DFT results

4H-SiC (P63mc), Mg_Si–H_i center, 4H polytype, charge +1, spin 1, on the quasi-cubic site of Si, about Cs symmetry, nucleus: C with 3 Si at 1.85 to 1.87 Å and 1 Mg at 2.13 Å, with the most spin, mean of 2 alike; r2SCAN on HSE06 geometries (remark: in a test radical the isotropic part was over 25% off the all-electron value); isotropic ¹³C hyperfine coupling a 27.3 MHz; axial ¹³C hyperfine coupling b (A∥ = a + 2b) 18.3 MHz